Computed values

compound & symmetry & system & method & result \\
\hline
Gd₂AlO₃N & I4mm & - & HSE & calculated least direct gap 2.37 eV \\
Zr₁₁N₁₅ & C2/m & - & r²SCAN & net magnetic moment 0.00 μB per atom \\
Lu₃Zr₄Pd₄ & I4/mmm & - & r²SCAN & net magnetic moment 0.00 μB per atom \\
cubic nickel diphosphide & Pa-3 & (111) surface plane, treated as non-magnetic & r²SCAN & work function 5.10 eV \\